DFT results

| crystal | symmetry | system | theory | result |
|---|---|---|---|---|
| AlBN2 | R3m | 1.5 GPa | PBEsol on HSE06 bands + spin-orbit coupling | 300 K electron mobility averaged over x, y and z 270.9 cm²/(V s); basal-plane electron mobility at 300 K 225.7 cm²/(V s); electron mobility (∥ c, 300 K) 361.4 cm²/(V s); p-type carrier mobility at 300 K (orientational average) 40.81 cm²/(V s); in-plane (ab) hole mobility at 300 K 55.30 cm²/(V s); hole mobility along the c axis at 300 K 11.84 cm²/(V s) |
| Pb2Cd3STe4 | R3m | - | PET-OMAD-S (machine-learned potential) | cell volume per atom 36 A^3/atom |